Calculated properties

β-Si3N4(0001) slab with surface densities of 6.0 nm⁻² for Cl and 6.0 nm⁻² for NH, aniline adsorbed, slab cell with a surface area of 1.50 nm² by r2SCAN+rVV10 -> shortest distance from the molecule's N to the surface's Cl 3.28 Å, net Bader charge of the adsorbed molecule 0.02 e
α-cristobalite SiO2(101) at a coverage of 4.9 Cl nm⁻², (dimethylamino)trimethylsilane adsorbed, slab cell with a surface area of 1.63 nm² by r2SCAN+rVV10 -> shortest distance from the molecule's N to the surface's Cl 3.20 Å, net Bader charge of the adsorbed molecule 0.01 e